compound  functional  remark  result
Ir3Si(101) on Sc2O2S(0001)  r²SCAN+rVV10  this method failed a lab check: work of separation  ideal work of separation (W_sep) 1.31 J/m^2
CuTe(001) on Nb2O5(001)  r²SCAN+rVV10  this method failed a lab check: work of separation  ideal work of separation (W_sep) 0.252 J/m^2
Pnma LaAsTe(100) on Pmc21 AlInN2(010) [wurtzite (10-10)]  r²SCAN+rVV10  -  ideal work of separation (W_sep) 1.27 J/m^2; shortest film–substrate distance 2.45 Å; interface dipole -1.69 eV
WB2(10-12) on WN(10-10)  r²SCAN+rVV10  -  ideal work of separation (W_sep) 2.08 J/m^2; shortest film–substrate distance 2.10 Å; Φ(WB2) − Φ(WN) -0.302 eV
HfO2(010) [Pbca] on monoclinic BiVO4(010)  r²SCAN+rVV10  -  ideal work of separation (W_sep) 2.43 J/m^2; shortest film–substrate distance 2.13 Å; interface dipole -0.256 eV
Mg2SiO4(100) on MgF2(100)  r²SCAN+rVV10  -  ideal work of separation (W_sep) 1.57 J/m^2; shortest film–substrate distance 1.90 Å; interface dipole -2.68 eV
Fm-3m Cu(111) on Pnnm InS(010)  r²SCAN+rVV10  this method failed a lab check: work of separation  ideal work of separation (W_sep) 1.71 J/m^2
Pb2ZrTiO6(110) [perovskite (100)] on tetragonal BaTiO3(100)  r²SCAN+rVV10  -  ideal work of separation (W_sep) 2.49 J/m^2; shortest film–substrate distance 2.02 Å; interface dipole 2.54 eV
Ba3MgNb2O9(01-11) on MgAl2C2(0001), coincidence cell 2  r²SCAN+rVV10  -  ideal work of separation (W_sep) 1.87 J/m^2; shortest film–substrate distance 1.86 Å; interface dipole 0.00578 eV
Fm-3m Pt(111) on Fm-3m Na2Se(110), fit 3  r²SCAN+rVV10  this method failed a lab check: work of separation  ideal work of separation (W_sep) 1.19 J/m^2
cubic ZnS(110) on K3AuO(110), coincidence cell 3  r²SCAN+rVV10  -  ideal work of separation (W_sep) 0.210 J/m^2; shortest film–substrate distance 3.10 Å; interface dipole 1.43 eV
Im-3m Na(100) on Fm-3m ZrN(100)  r²SCAN+rVV10  -  ideal work of separation (W_sep) 0.557 J/m^2; shortest film–substrate distance 2.51 Å; Φ(Na) − Φ(ZrN) 0.534 eV
Pnma CaSc2O4(001) on P-3m1 ZrSe2(0001)  r²SCAN+rVV10  -  ideal work of separation (W_sep) 0.401 J/m^2; shortest film–substrate distance 2.82 Å; interface dipole -0.213 eV
Pcca BiGaO3(010) on R-3m Sb2Te2Se(0001)  r²SCAN+rVV10  -  ideal work of separation (W_sep) 0.215 J/m^2; shortest film–substrate distance 3.72 Å; interface dipole -0.0441 eV
LaLuO3(100) on Si3Ge(110) [diamond structure (100)], coincidence cell 2  r²SCAN+rVV10  -  ideal work of separation (W_sep) 1.43 J/m^2; shortest film–substrate distance 1.69 Å; interface dipole -1.89 eV
Ni(100) on Cu2CdGeSe4(001)  r²SCAN+rVV10  this method failed a lab check: work of separation  ideal work of separation (W_sep) 2.26 J/m^2
R-3m MgAl2Se4(0001) on C2/c NdNbO4(110), fit 2  r²SCAN+rVV10  -  ideal work of separation (W_sep) 0.356 J/m^2; shortest film–substrate distance 3.21 Å; interface dipole 0.0744 eV
Fm-3m Cu(100) on Fm-3m Al(100)  r²SCAN+rVV10  -  ideal work of separation (W_sep) 3.21 J/m^2; shortest film–substrate distance 2.41 Å; Φ(Cu) − Φ(Al) 0.275 eV
TiRu(100) on TiN(100)  r²SCAN+rVV10  -  ideal work of separation (W_sep) 4.82 J/m^2; shortest film–substrate distance 2.06 Å; Φ(TiRu) − Φ(TiN) 1.12 eV
KBr(100) on Hg3S2Cl2(100)  r²SCAN+rVV10  -  ideal work of separation (W_sep) 0.363 J/m^2; shortest film–substrate distance 2.69 Å; interface dipole -2.11 eV
K(100) on Nb3Au(100)  r²SCAN+rVV10  -  ideal work of separation (W_sep) 1.28 J/m^2; shortest film–substrate distance 3.41 Å; Φ(K) − Φ(Nb3Au) -2.31 eV
VP(10-10) on ZnTe(110), coincidence cell 2  r²SCAN+rVV10  this method failed a lab check: work of separation  ideal work of separation (W_sep) 0.991 J/m^2
Fm-3m PbS(110) on P2/c InTaO4(110), fit 2  r²SCAN+rVV10  -  ideal work of separation (W_sep) 0.690 J/m^2; shortest film–substrate distance 2.41 Å; interface dipole -0.342 eV
Nd2O2S(0001) on Rb2SnCl6(111)  r²SCAN+rVV10  -  ideal work of separation (W_sep) 0.463 J/m^2; shortest film–substrate distance 2.75 Å; interface dipole 0.522 eV